According to r2SCAN meta-GGA, Fe3Al2Ge3 [P-1] has a ⟨q_Bader⟩(Fe) of -0.79 e, a ⟨q_Bader⟩(Al) of 1.67 e and a ⟨q_Bader⟩(Ge) of -0.32 e.

At the r2SCAN meta-GGA level, ordered ScTe0.5Se0.5 [P6_3/mmc] shows a ⟨q_Bader⟩(Sc) of 1.53 e, a ⟨q_Bader⟩(Te) of -1.38 e and a ⟨q_Bader⟩(Se) of -1.68 e.

According to r2SCAN meta-GGA, Ca4YO10B3 [Cm] has a ⟨q_Bader⟩(Ca) of 1.61 e, a ⟨q_Bader⟩(Y) of 2.27 e, a ⟨q_Bader⟩(B) of 2.40 e and a ⟨q_Bader⟩(O) of -1.59 e.

At the r2SCAN meta-GGA level, RhNi3Ti4 [R-3m] shows a ⟨q_Bader⟩(Ti) of 1.34 e, a ⟨q_Bader⟩(Ni) of -1.25 e and a ⟨q_Bader⟩(Rh) of -1.62 e.

According to r2SCAN meta-GGA, Ga5Ni2Hf [I4/mmm] has a ⟨q_Bader⟩(Hf) of 1.31 e, a ⟨q_Bader⟩(Ni) of -0.38 e and a ⟨q_Bader⟩(Ga) of -0.11 e.

At the r2SCAN meta-GGA level, Pd6Mg5Y [P2/m] shows a ⟨q_Bader⟩(Y) of 1.66 e, a ⟨q_Bader⟩(Mg) of 1.58 e and a ⟨q_Bader⟩(Pd) of -1.59 e.

At the r2SCAN meta-GGA level, MgZn4 [Cmcm] shows a ⟨q_Bader⟩(Mg) of 1.59 e and a ⟨q_Bader⟩(Zn) of -0.40 e.

According to r2SCAN meta-GGA, Sc5Ni4Pd [P4/mmm] has a ⟨q_Bader⟩(Sc) of 1.50 e, a ⟨q_Bader⟩(Ni) of -1.50 e and a ⟨q_Bader⟩(Pd) of -1.51 e.

According to r2SCAN meta-GGA, ordered W0.5Mo0.5B [Pmc2_1] has a ⟨q_Bader⟩(W) of 0.83 e, a ⟨q_Bader⟩(Mo) of 0.76 e and a ⟨q_Bader⟩(B) of -0.80 e.

At the r2SCAN meta-GGA level, Zn9Au2Sr [I4_1/amd] shows a ⟨q_Bader⟩(Sr) of 1.37 e, a ⟨q_Bader⟩(Au) of -1.07 e and a ⟨q_Bader⟩(Zn) of 0.09 e.

At the r²SCAN+rVV10 level, C13H14ClN3O3 [P-1] shows a ⟨q_Bader⟩(C) of 0.24 e, a ⟨q_Bader⟩(H) of 0.27 e, a ⟨q_Bader⟩(O) of -1.25 e, a ⟨q_Bader⟩(N) of -1.00 e and a ⟨q_Bader⟩(Cl) of -0.24 e.

According to r2SCAN meta-GGA, Al9Ni2Ca [I4_1/amd] has a ⟨q_Bader⟩(Ca) of 1.35 e, a ⟨q_Bader⟩(Ni) of -2.84 e and a ⟨q_Bader⟩(Al) of 0.48 e.

At the r2SCAN meta-GGA level, ordered Sr1.5Ca1.5Zn2 [Amm2] shows a ⟨q_Bader⟩(Sr) of 1.22 e, a ⟨q_Bader⟩(Ca) of 0.89 e and a ⟨q_Bader⟩(Zn) of -1.58 e.

According to r²SCAN+rVV10, C10H12MnO4P [P-1] has a ⟨q_Bader⟩(Mn) of 0.95 e, a ⟨q_Bader⟩(H) of -0.04 e, a ⟨q_Bader⟩(C) of 0.34 e, a ⟨q_Bader⟩(P) of 0.90 e and a ⟨q_Bader⟩(O) of -1.20 e.

At the r2SCAN meta-GGA level, CuS [F-43m] shows a ⟨q_Bader⟩(Cu) of 0.66 e and a ⟨q_Bader⟩(S) of -0.66 e.

At the r2SCAN meta-GGA level, TlIn2GaF6 [R-3] shows a ⟨q_Bader⟩(Tl) of 0.78 e, a ⟨q_Bader⟩(In) of 0.95 e, a ⟨q_Bader⟩(Ga) of 2.17 e and a ⟨q_Bader⟩(F) of -0.81 e.

According to r2SCAN meta-GGA, Rh6ZrMg5 [Cmmm] has a ⟨q_Bader⟩(Mg) of 1.58 e, a ⟨q_Bader⟩(Zr) of 1.63 e and a ⟨q_Bader⟩(Rh) of -1.59 e.

According to r2SCAN meta-GGA, RuNiMg4La2 [Amm2] has a ⟨q_Bader⟩(La) of 0.99 e, a ⟨q_Bader⟩(Mg) of 0.99 e, a ⟨q_Bader⟩(Ni) of -2.66 e and a ⟨q_Bader⟩(Ru) of -3.27 e.

At the r²SCAN+rVV10 level, YDy2Cs3S6 [C2/m] shows a ⟨q_Bader⟩(Cs) of 0.79 e, a ⟨q_Bader⟩(Dy) of 1.97 e, a ⟨q_Bader⟩(Y) of 2.04 e and a ⟨q_Bader⟩(S) of -1.39 e.

According to r2SCAN meta-GGA, MnTi8Ge2 [Immm] has a ⟨q_Bader⟩(Ti) of 0.77 e, a ⟨q_Bader⟩(Mn) of -2.18 e and a ⟨q_Bader⟩(Ge) of -2.00 e.

At the r2SCAN meta-GGA level, ZnZr4C3 [P6_3/mmc] shows a ⟨q_Bader⟩(Zr) of 1.82 e, a ⟨q_Bader⟩(Zn) of -1.05 e and a ⟨q_Bader⟩(C) of -2.08 e.

According to r²SCAN+rVV10, C28H40N4O4 [P-1] has a ⟨q_Bader⟩(C) of 0.18 e, a ⟨q_Bader⟩(H) of 0.08 e, a ⟨q_Bader⟩(O) of -1.28 e and a ⟨q_Bader⟩(N) of -0.83 e.

At the r2SCAN meta-GGA level, Cu2Ir2Y3Si4 [Immm] shows a ⟨q_Bader⟩(Y) of 1.75 e, a ⟨q_Bader⟩(Ir) of -1.61 e, a ⟨q_Bader⟩(Cu) of -0.87 e and a ⟨q_Bader⟩(Si) of -0.07 e.

At the r²SCAN+rVV10 level, La3SI7 [P3m1] shows a ⟨q_Bader⟩(La) of 1.89 e, a ⟨q_Bader⟩(S) of -1.20 e and a ⟨q_Bader⟩(I) of -0.64 e.

According to r2SCAN meta-GGA, ReSc6O12 [R-3] has a ⟨q_Bader⟩(Sc) of 2.11 e, a ⟨q_Bader⟩(Re) of 2.90 e and a ⟨q_Bader⟩(O) of -1.30 e.

According to r2SCAN meta-GGA, CsK2Mg2F7 [I4/mmm] has a ⟨q_Bader⟩(Cs) of 0.90 e, a ⟨q_Bader⟩(K) of 0.89 e, a ⟨q_Bader⟩(Mg) of 1.80 e and a ⟨q_Bader⟩(F) of -0.90 e.

According to r2SCAN meta-GGA, ordered Hf0.5Ti0.5Rh2Zn [P4/mmm] has a ⟨q_Bader⟩(Hf) of 1.73 e, a ⟨q_Bader⟩(Ti) of 1.55 e, a ⟨q_Bader⟩(Rh) of -0.95 e and a ⟨q_Bader⟩(Zn) of 0.27 e.

At the r²SCAN+rVV10 level, C14H10BrNS [P-1] shows a ⟨q_Bader⟩(C) of 0.04 e, a ⟨q_Bader⟩(H) of 0.06 e, a ⟨q_Bader⟩(N) of -1.28 e, a ⟨q_Bader⟩(S) of 0.19 e and a ⟨q_Bader⟩(Br) of -0.09 e.

At the r2SCAN meta-GGA level, Ga3Zn2Ca [Immm] shows a ⟨q_Bader⟩(Ca) of 1.34 e, a ⟨q_Bader⟩(Zn) of -0.29 e and a ⟨q_Bader⟩(Ga) of -0.25 e.

According to r2SCAN meta-GGA, SnNi2Zr2 [P4/mbm] has a ⟨q_Bader⟩(Zr) of 1.51 e, a ⟨q_Bader⟩(Ni) of -1.20 e and a ⟨q_Bader⟩(Sn) of -0.61 e.

According to r2SCAN meta-GGA, Ni7B3 [P6_3mc] has a ⟨q_Bader⟩(Ni) of 0.08 e and a ⟨q_Bader⟩(B) of -0.19 e.

At the r²SCAN+rVV10 level, La6P3OS2 [C2/m] shows a ⟨q_Bader⟩(La) of 1.64 e, a ⟨q_Bader⟩(P) of -1.80 e, a ⟨q_Bader⟩(O) of -1.48 e and a ⟨q_Bader⟩(S) of -1.48 e.